First-principles data

* (100) Zr6PdIn surface in I4/mmm, #139, 8.8-Å-thick slab: r2SCAN meta-GGA mean NN distance 2.927 Å, vertical distance between the film's topmost and bottommost nuclei 7.032 Å, minimum interatomic distance 2.816 Å
* (100) Li2SrGeS4 surface in I-42m, #121, 9.8-Å-thick slab: GGA-PBEsol mean NN distance 2.359 Å, vertical distance between the film's topmost and bottommost nuclei 9.312 Å, minimum interatomic distance 2.191 Å
* (110) InGa4Al surface in C2/m, #12, 11.8-Å-thick slab: GGA-PBEsol mean NN distance 2.688 Å, vertical distance between the film's topmost and bottommost nuclei 10.53 Å, minimum interatomic distance 2.627 Å
* (100) TaCo5 surface in Cmmm, #65, 5.3-Å-thick slab: r2SCAN meta-GGA mean NN distance 2.464 Å, vertical distance between the film's topmost and bottommost nuclei 3.765 Å, minimum interatomic distance 2.373 Å
* (100) ScRuCoP2 surface in I-4m2, #119, 5.7-Å-thick slab: r2SCAN meta-GGA mean NN distance 2.334 Å, vertical distance between the film's topmost and bottommost nuclei 4.189 Å, minimum interatomic distance 2.169 Å
* (001) CdGa2SnO6 surface in C2/c, #15, 5.5-Å-thick slab: HSE06 hybrid DFT mean NN distance 1.893 Å, vertical distance between the film's topmost and bottommost nuclei 3.922 Å, minimum interatomic distance 1.835 Å
* La2Au6Al in P-3m1, (11-20) surface, 9.4 Å film: r2SCAN meta-GGA mean NN distance 2.718 Å, vertical distance between the film's topmost and bottommost nuclei 9.206 Å, minimum interatomic distance 2.507 Å
* ZnSiO3 in R3m, (11-20) surface, 7.8 Å film: r2SCAN meta-GGA mean NN distance 1.740 Å, vertical distance between the film's topmost and bottommost nuclei 7.534 Å, minimum interatomic distance 1.595 Å
* (001) Ir2NiO6 surface in P4_2/mnm, #136, 4.6-Å-thick slab: GGA-PBEsol (remark: doubtful) mean NN distance 1.822 Å, vertical distance between the film's topmost and bottommost nuclei 3.251 Å, minimum interatomic distance 1.809 Å
* (11-20) Ti3TaC2N2 surface in R-3m, #166, 7.6-Å-thick slab: r2SCAN meta-GGA mean NN distance 2.051 Å, vertical distance between the film's topmost and bottommost nuclei 6.208 Å, minimum interatomic distance 1.981 Å
* Sb4Se3Te3 in Cm, #8, two-dimensional crystal, layer count 1: r²SCAN+D3(BJ) mean NN distance 2.905 Å, thickness t measured between outermost atomic centres 7.149 Å, length of lattice vector a 4.140 Å, lattice parameter b 7.169 Å
* (001) LiScSi2O6 clinopyroxene surface in C2/c, #15, 7.5-Å-thick slab: HSE06 hybrid DFT mean NN distance 1.670 Å, vertical distance between the film's topmost and bottommost nuclei 7.415 Å, minimum interatomic distance 1.550 Å
* Ba3In2Bi4, slab model of the (010) surface, thickness ≈ 7 Å, indices referred to the ordered cell, Ga substituted for the outermost In: GGA-PBEsol mean NN distance 3.046 Å, thickness t measured between outermost atomic centres 5.139 Å, nearest-neighbour distance from a substitution site to the rest of the slab 2.794 Å
* (001) Ag2Cu3 surface in P4/nmm, #129, 16.4-Å-thick slab: r2SCAN meta-GGA mean NN distance 2.592 Å, vertical distance between the film's topmost and bottommost nuclei 14.48 Å, minimum interatomic distance 2.458 Å
* (110) Ti3Ru2Cu surface in P4/mmm, #123, 8.6-Å-thick slab: r2SCAN meta-GGA mean NN distance 2.555 Å, vertical distance between the film's topmost and bottommost nuclei 6.663 Å, minimum interatomic distance 2.477 Å
* (10-10) Y3PdAl3Si2 surface in P-62m, #189, 5.9-Å-thick slab: r2SCAN meta-GGA mean NN distance 2.726 Å, vertical distance between the film's topmost and bottommost nuclei 4.905 Å, minimum interatomic distance 2.624 Å